DFT results

## the reaction Al(CH3)2Br* → Al(CH3)Br* + CH3* on Al-terminated D023-ZrAl3(110)
RPBE//rev-vdW-DF2 results
remark: no saddle, as the path falls straight to the products; the top lies below the separated reactants or products
peak energy of the proposed reaction pathway with respect to the adsorbed reactant: -0.05 eV
maximum energy along the proposed reaction path, relative to the gas-phase reactant: -0.69 eV

## elementary step *SiH<sub>3</sub>I → *SiH<sub>3</sub> + *I on the Si/Ti-terminated (131) facet of TiSi<sub>2</sub> (C54 structure, a < b < c)
optB88-vdW//rev-vdW-DF2 results
remark: the same calculation in rev-vdW-DF2 missed its lab check; it probably has a faster way to split; no saddle, as the path falls straight to the products; the top lies below the separated reactants or products
peak energy of the proposed reaction pathway with respect to the adsorbed reactant: -0.03 eV
maximum energy along the proposed reaction path, relative to the gas-phase reactant: -1.73 eV